{"formula": "bare W(110) surface", "case": "reaction [C2H5O]* + HfCp2Me2 → Me* + [C2H5O]Hf(C5H5)2Me (HfCp2Me2 = bis(cyclopentadienyl)dimethylhafnium) at a full inhibitor layer of ethanol (bound by EtOH → C2H5O* + ½ H2; 6.7 per nm²), less one molecule per cell,, lateral cell area 1.48 nm², under 10 Pa of gas", "xc": "transition-state theory on rev-vdW-DF2//r2SCAN+rVV10", "remark": "not checked against measurements; a higher saddle may lie on the way; an inhibitor lifts off the surface, over an unknown barrier; from a constrained structure, not a true saddle; includes a rearrangement of the surface; the reference layer relaxed to a lower form; the separated products may be too high; the top may be a constrained point on the way into the layer; with estimated vibrations", "log10(r_net / s⁻¹) per site at 150 °C, competing reactions neglected": -24.3, "log10(r_net / s⁻¹) per site at 250 °C, competing reactions neglected": -20.4, "log10(r_net / s⁻¹) per site at 350 °C, competing reactions neglected": -17.8}
{"formula": "β-silicon nitride", "case": "point defect Rh_i, total spin moment of 0 μB in the -1 charge state and 1 μB in the -2 charge state", "xc": "HISS", "remark": "one charge is never the lowest (negative U); from an extrapolated curve; such values missed their lab check", "ΔE_rel at q = -2, initial geometry q = -1 [eV]": 1.08, "HR factor, q = -2, starting at the q = -1 geometry": 26}
{"formula": "tantalum nitride", "sg": "P-6m2", "case": "WC-type, (10-11)[-12-10] shear, other stress components relaxed", "xc": "RPBE", "remark": "the same calculation in r2SCAN missed its lab check", "theoretical shear strength at the first true-stress peak [GPa]": 27.1}
{"formula": "dissociation of adsorbed SiClI3 into SiI3* and Cl* on Si-terminated CoSi2(111)", "xc": "rev-vdW-DF2", "remark": "this method missed its lab check", "E_TS − E_IS, with the adsorbed reactant as initial state [eV]": 0.86, "transition-state energy relative to the gas-phase reactant [eV]": 0.16}
{"formula": "gallium zinc oxide (amorphous, 2 Ga per 1 Zn)", "case": "O atom (bonded to 1 Ga and 2 Zn; 3.02 Å from the defect) at interstitial H (charge +1; as a hydroxyl; nearest metals Zn at 2.3 Å, Ga at 2.4 Å, Zn at 2.6 Å, Zn at 2.8 Å and Ga at 3.1 Å)", "xc": "HSE06 on r2SCAN geometries", "remark": "such values missed their lab check; a learned potential made the glass; the sign means little, as η is near 1", "electric quadrupole coupling constant C_Q of the O-17 nucleus [MHz]": -4.06}
{"formula": "perovskite CaTiO3 with 2 Ti replaced by Sn in a supercell of 8 formula units", "case": "one SQS supercell, lattice and ions fully relaxed", "xc": "DFT-LDA", "remark": "not checked against measurements", "E_form from 0.75 perovskite-type CaTiO3 and 0.25 perovskite-type CaSnO3 [meV per formula unit]": 34.7}
{"formula": "4H-silicon carbide", "sg": "P6_3mc", "case": "point defect Au_Si, at the h site of Si, total magnetic moment 3 μ_B for q = 0 and 2 μ_B for q = -1", "xc": "HISS", "remark": "such values missed their lab check", "ΔE_rel at q = 0, initial geometry q = -1 [eV]": 0.29, "HR factor, q = 0, starting at the q = -1 geometry": 6.1, "effective phonon energy ħΩ in charge state 0, along the 0/-1 configuration coordinate [meV]": 37, "ΔE_rel at q = -1, initial geometry q = 0 [eV]": 0.29, "HR factor, q = -1, starting at the q = 0 geometry": 6.0, "effective phonon energy ħΩ in charge state -1, along the 0/-1 configuration coordinate [meV]": 38}
{"formula": "bare RuAl(110)", "case": "Al atom (bonded to H and N, and to 2 Ru of the surface) of intact adsorbed AlH3(NMe3), coverage 1.00 per nm²", "xc": "RPBE ΔSCF on r2SCAN+rVV10 geometries", "remark": "its lab check passed, but had no case like this; partly dissociated, with a bond stretched by over 18%; its calibration, in a metal, may not carry over", "Al 2p3/2 BE (vs. E_F, one-point calibration to experiment) [eV]": 72.81}
{"formula": "dissociation of gas-phase Hf(NCO)⁻ into Hf and NCO⁻", "xc": "ωB97M-V//ωB97X-D3(BJ)", "remark": "not checked against measurements; an atom's spin-orbit lowering may be too small", "ΔE of dissociation at 0 K [eV]": 2.17}
{"formula": "monoclinic gallium oxide", "case": "point defect As_Ga, Ga(oct) site, charge state 0, [defect] = 1 × 10²⁰ cm⁻³, 300 K, Boltzmann transport in the RTA", "xc": "PBEsol (partly with r2SCAN force constants) + T-matrix and Boltzmann transport", "remark": "the same calculation in r2SCAN missed its lab check", "frequency up to which the spectral thermal conductivity integrates to 50% of κ_lat [THz]": 2.1, "phonon mean free path at 50% cumulative thermal conductivity [nm]": 79}
{"formula": "the gas-phase dissociative ionization e⁻ + AlH(NEtMe) → Al(NEtMe)⁺ + H + 2 e⁻", "xc": "ωB97M-V//ωB97X-D3(BJ)", "remark": "not checked against measurements", "minimum energy thermochemically required for the reaction at 0 K [eV]": 9.23}
{"formula": "monoclinic zirconia", "sg": "P2_1/c", "case": "H_i-F_O associate, charge 0, on the O site with 3 Zr at 2.05 to 2.16 Å, atom: Zr with 1 H at 2.01 Å, 6 O at 2.10 to 2.26 Å and 1 F at 2.20 Å, 2.0 Å from the defect", "xc": "r2SCAN ΔSCF", "remark": "such values missed their lab check, which had only other elements", "Zr 3d core-level shift relative to the perfect crystal [eV]": -0.08, "initial-state contribution to the Zr 3d core-level shift relative to the perfect crystal [eV]": 0.08, "final-state contribution to the Zr 3d core-level shift relative to the perfect crystal [eV]": -0.16}